Calculated properties

SiH3CH3* → SiH2CH3* + H* on Si-terminated C54-TiSi2(111) with 8.8 Br/nm² preadsorbed, 1.36 nm² surface supercell by rev-vdW-DF2 (remark: this method missed its lab check on clean surfaces' barriers; the surface itself rearranges; an adsorbed state may be short-lived; the layer has a lower arrangement that the search missed; the search may have missed a lower arrangement of the layer; may include a further rebuilding of the surface; the layer is metastable) → forward barrier Ea,fwd, referenced to the adsorbed reactant 0.96 eV
amorphous InGaZnO4 cooled from the melt at 3 K/ps, O atom (bonded to 1 Ga and 2 Zn; 3.84 Å from the defect) at an O vacancy (charge +2; the missing O was bonded to 3 Ga; nearest metals Ga at 1.6 Å, Ga at 2.1 Å, Ga at 2.7 Å, Ga at 2.7 Å and In at 3.2 Å) by LAK on r²SCAN geometries (remark: such values missed their lab check; a learned potential made the glass; includes a lasting rearrangement of the glass) → C_Q(¹⁷O) 2.85 MHz
α-quartz GeO2 in P3121, Al on Ge's site next to Si on Ge's site, charge +1, spin 1, about C1 symmetry, nucleus: Ge with 4 O at 1.71 to 1.86 Å, 1.86 Å from the atom with the most spin by PBEsol on HSE06 geometries → e²qQ/h of ⁷³Ge -39.8 MHz, ∫(ρ↑ − ρ↓) dV over the atom's Voronoi cell -0.009 electrons
SiH3SiH2SiH2/CoSi(100) (Co/Si termination, acac precoverage 2.6 × 10¹⁴ cm⁻²), 1.56 nm² cell, acac: acetylacetonate by optB88-vdW//rev-vdW-DF2 (remark: the same calculation in rev-vdW-DF2 missed its lab check on clean surfaces; an adsorbate has partly split; an adsorbed state may be short-lived; the clean surface was searched harder than the layer; the clean surface's cell may differ in width) → weakening of adsorption relative to the clean surface (positive if weaker) 2.08 eV
amorphous In-Ga-Zn oxide (In:Ga:Zn = 2:3:1), O atom (neighbours Ga at 1.86 Å (which has 4 O), Ga at 1.93 Å (5 O), In at 2.24 Å (6 O); 2.55 Å from the defect) at interstitial H (charge -1; as H on metal; nearest metals Ga at 1.7 Å, Zn at 1.7 Å, Ga at 2.5 Å, In at 3.5 Å and In at 3.6 Å) by LAK on r²SCAN geometries (remark: such values missed their lab check; a learned potential made the glass; usually not the lowest form at this charge; includes a lasting rearrangement of the glass) → C_Q(¹⁷O) 3.17 MHz, EFG asymmetry parameter η 0.65
CH3O adsorbed on Mo(110) with a precoverage of 3.6 PF3 nm⁻², 1.12 nm² surface supercell by rev-vdW-DF2 (remark: this method missed its lab check on clean surfaces) → formation energy relative to CH4(g), H2O(g) and H2(g) -0.72 eV, weakening of adsorption relative to the clean surface (positive if weaker) -0.19 eV
wurtzite AlN in P63mc, Ag on Al's site, net spin 3 μB at charge +1 and 2 μB at charge 0 by HISS + one-dimensional multiphonon theory with HSE06 coupling (remark: such values missed their lab check badly, and real capture can be far faster) → hole capture cross section by direct multiphonon emission at 300 K for the defect in charge state 0 5.9e-19 cm²
gaseous Mn(NH2)(CO)3, name: amidotricarbonylmanganese by G0W0@ωB97X-D3(BJ)//ωB97X-D3(BJ) (remark: not checked against measurements) → binding energy of occupied level 7, counted from the highest, with levels of like energy grouped 15.6 eV, binding energy of occupied level 8, counted from the highest, with levels of like energy grouped 16.0 eV, binding energy of occupied level 9, counted from the highest, with levels of like energy grouped 16.2 eV, binding energy of occupied level 10, counted from the highest, with levels of like energy grouped 16.6 eV, binding energy of occupied level 11, counted from the highest, with levels of like energy grouped 18.8 eV, binding energy of occupied level 12, counted from the highest, with levels of like energy grouped 19.4 eV